Simulation summary

Within r2SCAN+rVV10, SiMe2(NMe2)2 adsorbed on bare α-quartz SiO2(0001), closed by siloxane bridges (coverage 0.70 per nm², intact) (remark: not checked against measurements) is found to have an E_slab+ads − E_slab − E_ads,free of -0.50 eV. the aqueous cleavage of the Zr-N bond of Zr(OH)3-NHZr(OH)3 (a cluster model of the oxidised surface of a nitride of Zr) by water (3 further explicit waters, in pure water, hydrolysis) was studied in ωB97M-V/SMD//B3LYP-D4 (remark: this method missed its lab check; rough, as its top isn't a saddle; the metal has fewer neighbors than in many solids, so may react far more easily than its film; the metal may hold too few waters; ωB97M-V's barriers on metals are below measured ones; forms with a further bridge, which can be much lower, were left out), where its gas-phase electronic energy component of the Gibbs free energy of activation at 25 °C equals 51.3 kJ mol⁻¹, its continuum solvation contribution to ΔG‡ at 25 °C equals 9.2 kJ mol⁻¹, its zero-point vibrational energy (ZPVE) contribution to the Gibbs energy of activation at 25 °C equals -12.0 kJ mol⁻¹, its thermal correction to ΔH‡ at 25 °C (ZPE not included) equals 2.7 kJ mol⁻¹ and its −TΔ‡S (25 °C) equals -7.2 kJ mol⁻¹. Within r2SCAN meta-GGA, a Zn atom (bonded to 4 O at 1.85 to 2.05 Å) in amorphous In-Ga-Zn oxide (In:Ga:Zn = 1:3:2) (defect-free, quenched sample 1) (remark: such values missed their lab check; a learned potential made the glass) is found to have an electric quadrupole interaction constant C_Q(⁶⁷Zn) of -27.7 MHz and an asymmetry parameter η of the electric field gradient tensor of 0.37. the loss of one ligand from Mo(acac)2* to give Mo(acac)* + acac* on Mo(321) (acac: acetylacetonate) was studied in harmonic transition-state theory on r2SCAN+rVV10//rev-vdW-DF2 (remark: the same calculation in rev-vdW-DF2 missed its lab check on barriers; an earlier saddle may be higher), where its 200 °C forward rate constant, log10(k/s⁻¹) equals 10.4, its 300 °C forward rate constant, log10(k/s⁻¹) equals 11.2, its 400 °C forward rate constant, log10(k/s⁻¹) equals 11.7 and its log10 of the reverse rate constant in s⁻¹ at 300 °C, per site at unit coverages equals 2.4. the removal of CH2F from gaseous CH2FCF2 to leave CF2 (parent molecule: 1,1,2-trifluoroethyl radical) was studied in PBE0-D3(BJ)//ωB97X-D3(BJ) (remark: not checked against measurements), where its bond dissociation energy D_0 equals 2.62 eV. The reaction O-H* + MoCl5 → O-MoCl4* + HCl at a full inhibitor layer of aniline (bound by aniline + OH* → C6H6N* + H2O; 2.7 per nm²), less one molecule per cell, on amorphous TiO2 with 4.1 OH per 100 Å² of surface (1.46 nm² supercell, gas pressure 10 Pa) was studied in transition-state theory on r2SCAN+rVV10 (remark: not checked against measurements; from a constrained structure, not a true saddle; one patch of a glass that a learned potential made; the products lie above the transition state; with estimated vibrations), where its log10 of the net turnover frequency in s⁻¹ at 250 °C, neglecting competing reactions equals 4.1, its log10 of the net turnover frequency in s⁻¹ at 400 °C, neglecting competing reactions equals 4.1 and its log10 of the net turnover frequency in s⁻¹ at 550 °C, neglecting competing reactions equals 4.0. Within rev-vdW-DF2, the PH3 adsorbate on the Al/Ni-terminated NiAl(110) facet is found to have a shortest interfacial P–Ni bond, adsorbate P to surface Ni of 2.18 Å and a d(P–H) in the adsorbate of 1.43 Å. polar orthorhombic (Pca2_1) HfO2, Y on 12.5% of cation sites, Si on 6.25% of cation sites, compensating O vacancies on 3.12% of O sites (no applied stress, random alloy modelled by one Hf26Y4Si2O62 SQS, single-domain, axis convention: 1 the longest axis, 3 parallel to P on the fluorite-referenced branch) was studied in HSE06 hybrid DFT (remark: not checked against measurements; the polar phase is strongly distorted), where its elastic stiffness coefficient c44 (Voigt notation) equals 59 GPa, its elastic stiffness coefficient c55 (Voigt notation) equals 36 GPa and its elastic stiffness coefficient c66 (Voigt notation) equals 73 GPa. surface-bound PF3 on the (0001) facet of cobalt (0.85 nm² of surface per periodic cell) was studied in rev-vdW-DF2, where its work function Φ at 4.7 nm⁻² equals 5.71 eV, its average Bader charge per adsorbate at a coverage of 4.7 nm⁻² equals -0.08 e, its work function Φ at 5.9 nm⁻² equals 5.73 eV and its average Bader charge per adsorbate at a coverage of 5.9 nm⁻² equals -0.11 e. Within r2SCAN + Boltzmann transport with a constant mean free path, IrBi2 in P21/c (r²SCAN geometry, b < a < c setting) (remark: this method missed its lab check; without dispersion, so weakly bound layers or chains may lie too far apart; the bands' parts of the mean Hall coefficient nearly cancel, so unequal scattering could change even its sign; so anisotropic that a polycrystal's value can lie far from the mean) is found to have a nH(295 K) from the magnitude of the mean Hall coefficient of 0.318 ×10²² cm⁻³ and a Hall mobility per nanometre of carrier mean free path (T = 295 K) of 1.34 cm2/V·s. the vapor-phase elimination of atomic H from ScHCl2 to give ScCl2 was studied in CCSD(T)//ωB97X-D3(BJ) (remark: not checked against measurements), where its bond dissociation energy D_0 equals 3.27 eV. the reaction Ni(CH3CH(CH3)NC(CH2)NCH(CH3)CH3)(iPr-amd)* → Ni(iPr-amd)* + CH3CH(CH3)NC(CH2)NCH(CH3)CH3* on Si-terminated NiSi2(111) (iPr-amd: N,N'-diisopropylacetamidinate) was studied in rev-vdW-DF2 (remark: this method puts whole depositions too far uphill), where its energy of reaction with all species adsorbed separately equals -1.31 eV. A C atom (bonded to 2 H, O and C; one of 4 alike) of intact adsorbed Si(OEt)4 on a-HfO2 functionalized with OH at 6.7 groups/nm² (adsorbate coverage of 0.84 per nm²) was studied in PBEsol ΔSCF on r2SCAN+rVV10 geometries (remark: not checked against measurements; one small patch, and a learned potential made the glass; a bond of the surface opens), where its core-level C 1s binding-energy shift (relative to C bonded to 2 H, O and C in gaseous Si(OEt)4) equals -0.95 eV. The ligand transfer Cl* + Zn(C2H5)2 → C2H5* + ZnCl(C2H5), which hands C2H5 to a top Cu atom (originally bonded to 4 Cl) on CuCl2(001) surface (simulation cell with a 1.67 nm² cross-section parallel to the surface) was studied in r2SCAN+rVV10 (remark: a lower magnetic state may exist; the product has a lower form), where its new carbon–copper bond length in the product equals 2.03 Å. Within rev-vdW-DF2, the band of the bend of SiH bonded to Ge (one mode per cell) at the reacting site after the step SiH3* → SiH* + H2(g) (at two bonded surface atoms (Ge-SiH3 and Ge-H)) on otherwise hydrogen-covered germanium (110) face (cell covering 1.4 square nanometres) (remark: not checked against measurements; the product may have lower forms) is found to have an IR band intensity per simulation cell (electric field along the surface normal) of 0.2 km/mol. the gas-phase ligand exchange Ir(acac)(cod) + SiH2Cl2 → Ir(cod)Cl + SiH2ClOC(CH3)(CHC(CH3)(O)) (acac: acetylacetonate, cod: 1,5-cyclooctadiene) was studied in transition-state theory with Eckart tunneling on PW6B95-D3(BJ)//ωB97X-D3(BJ) (remark: not checked against measurements), where its log₁₀ of the rate coefficient in cm³ molecule⁻¹ s⁻¹ at 100 °C in the high-pressure limit equals -24.6, its log₁₀ of the rate coefficient in cm³ molecule⁻¹ s⁻¹ at 200 °C in the high-pressure limit equals -22.7, its log₁₀ of the rate coefficient in cm³ molecule⁻¹ s⁻¹ at 300 °C in the high-pressure limit equals -21.5 and its log₁₀ of the rate coefficient in cm³ molecule⁻¹ s⁻¹ at 400 °C in the high-pressure limit equals -20.6.